Simulation summary

compound; space group; case; method; computed band gap [eV]
Co3GeTe4; I-42m, tetragonal; nonmagnetic calculation; r2SCAN; 0.00
Cu2IrMo4Rh; P4/mmm, tetragonal; -; PBEsol; 0.00